DFT results

When As on Si's site next to Cl on C's site in 4H-SiC (P63mc) (4H polytype, charge -1, spin 1/2, on the hexagonal site of C and the hexagonal site of Si, about C1 symmetry, nucleus: Si with 4 C at 1.88 to 1.89 Å, 2.66 Å from the atom with the most spin) is calculated with r²SCAN on HSE06 geometries (remark: the isotropic part lacks core polarization), the isotropic ²⁹Si hyperfine parameter A_iso is -13.9 MHz and the axial component b of the ²⁹Si hyperfine tensor (A∥ = a + 2b) is -1.66 MHz.
When In on Si's site next to Pt on Si's site in diamond cubic Si (Fd-3m) (charge 0, spin 1/2, about Cs symmetry, nucleus: Si with 4 Si at 2.35 to 2.36 Å, 3.76 Å from the atom with the most spin, mean of 2 alike) is calculated with r²SCAN on HSE06 geometries (remark: the isotropic part lacks core polarization), the isotropic ²⁹Si hyperfine parameter A_iso is -21.5 MHz and the axial component b of the ²⁹Si hyperfine tensor (A∥ = a + 2b) is -3.75 MHz.